{"compound": "Mn3Fe3Sb2P", "space_group": "P-6", "method": "LDA", "electronic density of states near the Fermi level (within about 0.4 eV) [states/eV per atom]": 0.769, "spin polarization near the Fermi level [%]": -40.39, "maximum local spin moment [μ_B]": 2.912}
{"compound": "Al3N2P", "space_group": "P3m1", "system": "neutral N vacancy (VN) (site 1 of 4), 36-atom cell", "method": "PBE", "electronic density of states near the Fermi level (within about 0.4 eV) [states/eV per atom]": 0.148}
{"compound": "Li3TlTe3", "space_group": "Pm-3m", "system": "Tl-site Sn (SnTl), 1 in 8", "method": "r²SCAN+rVV10", "remark": "doubtful", "electronic density of states near the Fermi level (within about 0.4 eV) [states/eV per atom]": 0.322}
{"compound": "Ti4Si3Ge", "space_group": "Fmmm", "system": "neutral Ge vacancy, 32-atom cell", "method": "AM05", "electronic density of states near the Fermi level (within about 0.4 eV) [states/eV per atom]": 0.738}